| crystal | space group | case | method | result |
|---|---|---|---|---|
| NaLi₃Se₂ | P4̄m2 | - | hybrid DFT (HSE06) | calculated min. direct gap 3.85 eV; calculated density 2.79 g/cm³; decomposition energy (negative if stable) 50 meV per atom |
| AcAlGe(112) surface | Imma | - | DFT (r2SCAN) | surface energy γ 0.86 J/m² |
| Pu₂Ni₂Sn | P4/mbm | - | DFT (r2SCAN) | magnetic moment 0.00 μ_B/atom |
| ReSiB₂P₃ | P6₃mc | - | DFT (r2SCAN) | elastic shear modulus 127 GPa; Young's modulus of elasticity 304 GPa |
| HgGa2SeS3 | P1 | (112) surface | HSE06, with the vacuum from r2SCAN+rVV10 | ionization energy I from DFT-HSE06 6.99 eV; E_vac − E_CBM (HSE06, most stable face) 4.48 eV |
| Ag₂CdSiS₄ | I4̄2m | - | DFT (r2SCAN) | calculated density 4.51 g/cm³; decomposition energy (negative if stable) 14 meV per atom; crystal binding energy relative to isolated atoms 3.47 eV/atom |
| SrYScO4 | P4122 | - | DFT (r2SCAN) | magnetic moment 0.00 μ_B/atom |
| AcPdGe₂(103) surface | Immm | - | DFT (r2SCAN) | work function φ 3.41 eV |